{"formula": "CsKGeF6", "sg": "C2", "xc": "HSE06 hybrid DFT", "calculated electronic band gap [eV]": 8.15}
{"formula": "HfFeGe", "sg": "I4/mmm", "case": "(001) surface, 6.6 Å film", "xc": "r2SCAN meta-GGA", "surface energy per unit area [J/m2]": 1.74}
{"formula": "dihafnium silicide (Hf₂Si)", "sg": "I4/mcm", "xc": "SOGGA11", "DOS within ~0.4 eV of EF [states/eV per atom]": 0.490}
{"formula": "C₂CeCo (010)", "sg": "Cc", "case": "7.8 Å thick film", "xc": "HISS", "calculated electronic band gap [eV]": 0.00}
{"formula": "Ti2Ni", "sg": "I4/mmm", "case": "(110) surface, 12.6 Å film", "xc": "r2SCAN meta-GGA", "surface energy per unit area [J/m2]": 2.11}
{"formula": "stannite Cu₂GeHgS₄", "sg": "I4̄2m", "case": "substitutional Mo on the Hg site, 1/4 substitution", "xc": "GGA-PBEsol", "substitution energy E_sub [eV]": 1.03}
{"formula": "Mo₈TaW₃ (001)", "sg": "Immm", "case": "9.4 Å thick film", "xc": "PET-MAD-S 1.6 (machine-learned potential)", "surface energy per unit area [J/m2]": 3.46}
{"formula": "silica (SiO₂)", "sg": "P6₃22", "case": "substitutional Te on the Si site, 1/12 substitution", "xc": "HSE06 hybrid DFT", "calculated widest DOS gap near the Fermi level EF [eV]": 5.004, "calculated HOMO-LUMO gap [eV]": 5.004, "observed": "undoped SiO2 (phase not stated): band gap 9.0 eV (300 K)"}
{"formula": "Rh3CuGa4", "sg": "C2/m", "case": "Co substituting for Rh (12-fold site), 1 in 12", "xc": "r2SCAN meta-GGA", "DOS within ~0.4 eV of EF [states/eV per atom]": 0.311}
{"formula": "Al₂B₂P₃Sb", "sg": "R3m", "xc": "PET-OMat-S (machine-learned potential)", "stiffness matrix element C44 [GPa]": 53.89, "VRH Poisson's ratio": 0.236, "Vickers hardness (empirical model) [GPa]": 9.167, "speed of sound (longitudinal, polycrystalline) [km s⁻¹]": 7.242, "aggregate shear-wave velocity VS [km s⁻¹]": 4.255, "Debye temperature from elastic wave velocities [K]": 536.1}
{"formula": "boron oxide-I", "case": "neutral vacancy on the O sublattice (site 2 of 2), 45 atoms per supercell", "xc": "GGA-PBEsol", "calculated widest DOS gap near the Fermi level EF [eV]": 5.062, "calculated HOMO-LUMO gap [eV]": 5.062, "observed": "undoped B2O3 (α, hexagonal, P3121): band gap 9.0 eV"}
{"formula": "ordered W₀.₃₇₅Mo₀.₆₂₅", "sg": "P4mm", "case": "neutral antisite W on the Mo sublattice (site 1 of 4), 32 atoms per supercell", "xc": "r2SCAN meta-GGA", "average outward relaxation of the first-neighbor shell around the defect [angstrom]": 0.002, "largest atomic shift in the host crystal [angstrom]": 0.003}
{"formula": "CuNbPt", "case": "thin (112̄0)-oriented layer, thickness t ≈ 9 Å", "xc": "GGA-PBEsol", "unit cell dimension a [angstrom]": 2.706, "lattice parameter b [angstrom]": 7.481, "average nearest-neighbour interatomic distance [angstrom]": 2.564, "vertical distance between the top and bottom atoms [angstrom]": 6.799}
{"formula": "CaRh₂Y", "sg": "P4/mmm", "xc": "GGA-PBEsol", "stiffness matrix element C13 [GPa]": 64.46, "stiffness matrix element C33 [GPa]": 134.4, "stiffness matrix element C44 [GPa]": 37.20, "VRH Poisson's ratio": 0.320, "speed of sound (longitudinal, polycrystalline) [km s⁻¹]": 4.446, "aggregate shear-wave velocity VS [km s⁻¹]": 2.289}
{"formula": "Cu₁₁NiPt₄", "sg": "Fmmm", "case": "substitutional Au on the Cu site (site 5 of 5), 1/22 substitution", "xc": "SevenNet-0 (machine-learned potential)", "substitution energy E_sub [eV]": 0.15}
{"formula": "Mn2Pd3Au6", "sg": "C2/m", "xc": "PET-OMat-S (machine-learned potential)", "incompressibility [GPa]": 132}